{"formula": "rhombohedral Mg₂Al₃TiS₈", "sg": "R3̄m", "xc": "r2SCAN meta-GGA", "quadrupole coupling size (Al) [MHz]": 1.56, "highest NQR line (Al) [MHz]": 0.424, "field gradient Vzz (Ti) [×10²¹ V/m²]": 7.94, "field gradient's asymmetry (Ti)": 0.60, "quadrupole coupling size (Ti) [MHz]": 47.4, "highest NQR line (Ti) [MHz]": 9.77}
{"formula": "Ti6NbZn", "sg": "P4/mmm", "xc": "r2SCAN meta-GGA", "quadrupole coupling size (Zn) [MHz]": 5.03, "highest NQR line (Zn) [MHz]": 1.51}
{"formula": "CuMnI4", "sg": "I-4", "xc": "r2SCAN+U+rVV10", "quadrupole coupling size (Mn) [MHz]": 6.12, "highest NQR line (Mn) [MHz]": 1.84, "field gradient Vzz (I) [×10²¹ V/m²]": -24.0, "field gradient's asymmetry (I)": 0.93, "quadrupole coupling size (I) [MHz]": 400, "highest NQR line (I) [MHz]": 107}
{"formula": "KNaAgSb", "sg": "P21/m", "xc": "r2SCAN+rVV10", "quadrupole coupling size (Na) [MHz]": 1.37, "highest NQR line (Na) [MHz]": 0.710, "field gradient Vzz (Ag) [×10²¹ V/m²]": -18.5, "field gradient's asymmetry (Ag)": 0.35, "field gradient Vzz (Sb) [×10²¹ V/m²]": -8.50, "field gradient's asymmetry (Sb)": 0.83}
{"formula": "monoclinic CsCoMnCl₆", "sg": "C2", "xc": "r2SCAN+U+rVV10", "quadrupole coupling size (Co) [MHz]": 87.0, "highest NQR line (Co) [MHz]": 18.5, "field gradient Vzz (Mn) [×10²¹ V/m²]": 4.91, "field gradient's asymmetry (Mn)": 0.04, "quadrupole coupling size (Mn) [MHz]": 39.2, "highest NQR line (Mn) [MHz]": 11.8}
{"formula": "rhombohedral Ba₂PdAgAl₆", "sg": "R3̄m", "xc": "r2SCAN meta-GGA", "quadrupole coupling size (Al) [MHz]": 8.87, "highest NQR line (Al) [MHz]": 2.53}
{"formula": "Li2ZnGeS4", "sg": "Pc", "xc": "r2SCAN meta-GGA", "quadrupole coupling size (Ge) [MHz]": 2.38, "highest NQR line (Ge) [MHz]": 0.381}
{"formula": "tetragonal NbRuRhGa", "sg": "I4̄m2", "xc": "r2SCAN meta-GGA", "quadrupole coupling size (Ru) [MHz]": 30.0, "highest NQR line (Ru) [MHz]": 9.00, "field gradient Vzz (Rh) [×10²¹ V/m²]": 2.11, "field gradient's asymmetry (Rh)": 0.00, "field gradient Vzz (Ga) [×10²¹ V/m²]": 1.10, "field gradient's asymmetry (Ga)": 0.00}
{"formula": "hexagonal MgNi₃Ga₂", "sg": "P6₃/mmc", "xc": "r2SCAN meta-GGA", "quadrupole coupling size (Ga) [MHz]": 29.1, "highest NQR line (Ga) [MHz]": 14.5}
{"formula": "orthorhombic BaMg₂Ir", "sg": "Cmcm", "xc": "r2SCAN meta-GGA", "quadrupole coupling size (Mg) [MHz]": 9.93, "highest NQR line (Mg) [MHz]": 2.94}
{"formula": "tetragonal HfZrBi", "sg": "P4/nmm", "xc": "r2SCAN meta-GGA", "quadrupole coupling size (Zr) [MHz]": 31.8, "highest NQR line (Zr) [MHz]": 9.54, "field gradient Vzz (Bi) [×10²¹ V/m²]": -2.61, "field gradient's asymmetry (Bi)": 0.01, "quadrupole coupling size (Bi) [MHz]": 26.6, "highest NQR line (Bi) [MHz]": 4.43}
{"formula": "trigonal KSrCrBr₆", "sg": "P3̄1c", "xc": "r2SCAN+U+rVV10", "quadrupole coupling size (Sr) [MHz]": 26.8, "highest NQR line (Sr) [MHz]": 4.46, "field gradient Vzz (Cr) [×10²¹ V/m²]": -0.185, "field gradient's asymmetry (Cr)": 0.00, "quadrupole coupling size (Cr) [MHz]": 0.670, "highest NQR line (Cr) [MHz]": 0.335}